Compound & Case & Theory & Result \\
\hline
4H-silicon carbide & complex of Si-site Sc and Si-site Ga (ScSi–GaSi), 4H polytype, charge -1, spin 1/2, on the hexagonal site of Si and the quasi-cubic site of Si, about Cs symmetry, nucleus: C with 3 Si at 1.82 to 1.85 Å and 1 Sc at 2.10 Å, 3.59 Å from the atom with the most spin, mean of 2 alike & hybrid DFT (HSE06) & A$_{iso}$(¹³C) 2.18 MHz; ¹³C anisotropic hyperfine parameter b (A∥ = a + 2b) 2.81 MHz; Voronoi atomic spin population ρ 0.025 electrons; site-projected net spin of p character (PAW sphere) 0.015 electrons \\
diamond (carbon) & Ti substitutional (TiC), charge +1, spin 1/2, about C1 symmetry, nucleus: C with 3 C at 1.46 to 1.53 Å and 1 Ti at 1.81 Å, 1.81 Å from the atom with the most spin, the lower in isotropic coupling's size of 2 such & hybrid DFT (HSE06) & A$_{iso}$(¹³C) 19.2 MHz; ¹³C anisotropic hyperfine parameter b (A∥ = a + 2b) 20.9 MHz; Voronoi atomic spin population ρ 0.160 electrons; integrated s spin density inside the atomic PAW sphere 0.006 electrons; site-projected net spin of p character (PAW sphere) 0.108 electrons \\